Calculated properties

compound & space group & case & functional & calculated electronic band gap [eV] \\
\hline
In₅NiY₃ & P6̄2m & - & PBEsol+DMFT & 0.0 \\
CuNiCo₂(112̄0) surface & P3m1 & 3.7-Å-thick slab & HSE & 0.0 \\